1. IrPdIn2 (Fm-3m), species: O2: r2SCAN+rVV10 energy given off on taking up O2 5.84 eV per molecule, mass that the first step takes up as O2 2.3 %
2. monoclinic Sb4O4BrF3 (Pc), species: O2: r2SCAN+rVV10 energy given off on taking up O2 3.91 eV per molecule, mass that the first step takes up as O2 1.4 %